Crystal  Space group  System  Method  Vibrational energy ħω of F in the fixed host (lowest of three modes) [meV]  Vibrational energy ħω of F in the fixed host (middle of three modes) [meV]  Vibrational energy ħω of F in the fixed host (highest of three modes) [meV]
divanadium nitride  No. 162  F at a vacancy trap on the V sublattice, F coordinated by 3 V and 1 N  DFT-r2SCAN  28  33  58